{"formula": "CdIr7", "sg": "#225", "xc": "PBEsol", "remark": "doubtful", "density of states within about 0.2 eV of the Fermi energy [states/eV per atom]": 0.794}
{"formula": "LaRu2Ga", "sg": "Cmcm", "xc": "OFR2", "remark": "doubtful: it includes the strain energy of another functional's geometry", "heat of formation [eV atom⁻¹]": -0.28}
{"formula": "SrRu2Ge2", "sg": "I4/mmm", "xc": "HSE06", "remark": "doubtful: it includes the strain energy of another functional's geometry", "heat of formation [eV atom⁻¹]": -0.59}
{"formula": "LiMnC2O6", "sg": "R-3", "xc": "r2SCAN", "density of states within about 0.2 eV of the Fermi energy [states/eV per atom]": 0.535, "spin polarization P close to the Fermi level [%]": 100, "largest local magnetic moment (spin contribution) [μB]": 3.658}